DFT results

HSE run on SrYGa4 (I-4m2) finished: ΔHf = -0.58 eV/atom